Q: What does DFT (r2SCAN) give for rhombohedral Au3K2Si2 (space group R-3m, No. 166)?
A: The average volume per atom is 26.4 Å³/atom.

Task: estimate the DFT (r2SCAN) result for tetragonal RuSrO4 (space group I41/a, No. 88).
Answer: volumetric mass density 4.80 g/cm3, E_compound − E_competing phases -2 meV/atom and energy of cohesion 5.05 eV per atom

Q: What does DFT (r2SCAN) give for orthorhombic InAu2K (space group Cmcm, No. 63)?
A: The total magnetic moment per atom is 0.00 μB/atom.

Q: What does DFT (r2SCAN) give for Al2(CN2)3 (space group C2/m)?
A: The enthalpy of formation is -0.50 eV per atom.

Q: What does DFT (r2SCAN) give for cubic ZnCu2O4 (space group Fd-3m, No. 227)?
A: The maximum local magnetic moment is 1.03 μB and the μ_0M_s is 0.66 T.

Task: estimate the DFT (PBEsol) result for monoclinic Bi2Li8O7 (space group Cm, No. 8).
Answer: total magnetic moment per atom 0.00 μB/atom

Task: estimate the hybrid DFT (HSE06) result for triclinic Ag3LiRbCl5 (space group P1, No. 1).
Answer: enthalpy of formation -1.16 eV per atom

Q: What does DFT (r2SCAN) give for CaAu4In2 (space group Fmmm)?
A: The total magnetic moment per atom is 0.00 μB/atom.

Q: What does DFT (r2SCAN) give for tetragonal Sr2Sb2Te (space group I4/mmm, No. 139)?
A: The total magnetic moment per atom is 0.00 μB/atom.

Q: What does DFT (r2SCAN) give for orthorhombic CoTi2B2 (space group Cmmm, No. 65)?
A: The elastic shear modulus is 165 GPa and the E-modulus is 391 GPa.

Q: What does DFT (PBE) give for cubic TiCu3AgS4 (space group P-43m, No. 215)?
A: The enthalpy of formation is -0.61 eV per atom.

Q: What does DFT (PBE) give for cubic perovskite ZnKF3 (space group Pm-3m, No. 221)?
A: The enthalpy of formation is -2.54 eV per atom.